Calculated properties

A kink on the close-packed B-type step (triangular microfacet) on the (111) surface of Pt (platinum) (space group No. 225) (from the unreconstructed (13 15 7) vicinal surface, kink spacing 9.7 Å, terrace width 8.0 Å) was studied in PBEsol, where its reduction in kink energy due to relaxation equals -12 meV and its number of missing neighbors within 3.32 Å per kink, in excess of those of the straight step equals 1.

A kink in the [1-11]-oriented step on the (110) surface of W (tungsten) (space group No. 229) (from the unreconstructed (11 7 -2) vicinal surface, kink spacing 7.3 Å, terrace width 8.7 Å) was studied in PBEsol, where its reduction in kink energy due to relaxation equals 31 meV and its number of missing neighbors within 3.28 Å per kink, in excess of those of the straight step equals 0.67.